Computed values

Crystal, Space group, System, Functional, Remark, Result
Zr8C2O (100), C2/m, -, r2SCAN+rVV10, -, E_vac − E_F 3.6 eV
In5As3Se3 (132), Pmm2, -, DFT-r2SCAN, -, surface energy σ 0.5 J/m²
Sc4Sb3Se, Cmmm, -, DFT-PBEsol, -, net magnetic moment μ 0.0 μB/atom
TiVCu2 (110), P4/nmm, -, DFT-r2SCAN, -, surface energy σ 2.0 J/m²
MgTi5N6, C2/m, dilute Se solute, DFT-r2SCAN, -, solution energy of Se on the N site 2.51 eV; enthalpy of solution of Se substituting for N at the solubility limit 5.46 eV; misfit volume of substitutional selenium on the nitrogen sublattice 15.8 Å3
CdIn4As4S, R3m, Ge on In's site, a hydrogen-like model (on r2SCAN+rVV10's band mass), a hydrogen-like estimate, depth of the deepest CTL from the closest band edge (HSE06 hybrid functional) 0.00 eV; Ge donor level below the conduction band minimum (HSE06) 0.00 eV
Sr4Ga3Si (001), Pmm2, -, DFT-r2SCAN, "on the second side of (001), next to Ga and Sr", "r2SCAN H2(g) dissociative chemisorption barrier 0.12 eV; DFT-r2SCAN transition-state energy for bond cleavage in H2 0.12 eV; adsorption energy ΔE_ads of H2 dissociated into neighboring fragments, calculated with r2SCAN -0.93 eV"
UBr3F, C2/m, -, r2SCAN+rVV10, -, calculated minimum direct band gap 1.13 eV